## CaMgAsI (Pmm2), +3% equibiaxial strain in (001)
AM05 results
theoretical E_g (direct): 1.363 eV

## Al₂NP (P3m1)
HSE06 hybrid DFT results
theoretical E_g (direct): 0.243 eV

## chalcopyrite In₀.₅Ga₀.₅P, under biaxial strain of +3% in the (001) plane, other dimensions fixed
HSE06@PBE results
theoretical E_g (direct): 1.389 eV
expt.: unstrained In0.5Ga0.5P (alloy, F-43m): band gap 1.9 eV (298 K, direct, random alloy (disordered Ga/In))

## ScGa2AlO6 (R3), -2.25% biaxial strain in the (0001) plane
GW (G0W0 from PBE) results
theoretical E_g (direct): 6.602 eV

## MoSe2, sheet
HSE06@PBE results
theoretical E_g (direct): 2.087 eV

## LiBGeO₄ (I4̄)
DFT (PBEsol) results
theoretical E_g (direct): 4.970 eV

## SbSeS (C2/m), at 1 GPa
revPBE+D3(BJ) results
theoretical E_g (direct): 0.723 eV

## zinc oxide (P4/mmm)
HSE06 hybrid DFT results
remark: doubtful: the step to a band edge, which was taken from another method's bands, may not hold here
theoretical E_g (direct): 3.629 eV
expt.: ZnO (P63mc): band gap 3.25 eV (direct)

## In2SeS (Pmn21), +0.8% biaxial strain in the (001) plane
HSE06@PBE results
theoretical E_g (direct): 2.184 eV

## Ge₂Bi₂Te₅ (Cm), -3% strain along [010], no Poisson relaxation
DFT (PBEsol) results
theoretical E_g (direct): 0.430 eV

## cubic BaTiO3 (Pm-3m), +2% uniaxial strain along [001], other dimensions held
PBEsol+U results
theoretical E_g (direct): 2.328 eV
expt.: unstrained BaTiO3 (Pm-3m): band gap 3.41 eV (thermal gap from high-temperature equilibrium conductivity (above 600 C), conductivity minimum vs PO2)

## Ca₂BiTaO₆ (I4/m)
PBE0 results
theoretical E_g (direct): 4.225 eV

## ordered Sn₀.₅Si₀.₅O₂ (Cmmm), at the lattice parameters of GeSiO₄
AM05 results
theoretical E_g (direct): 4.225 eV

## ordered Mg₀.₅Hg₀.₅S (P4̄m2), at the lattice parameters of CdHgS₂
r2SCAN meta-GGA results
theoretical E_g (direct): 1.343 eV

## AsTaCl8 (P2)
DFT (PBE) results
theoretical E_g (direct): 2.355 eV

## SnPb₃O₄ (I4mm), +1.2% equibiaxial strain in (001)
GW (G0W0 from PBE) results
theoretical E_g (direct): 2.120 eV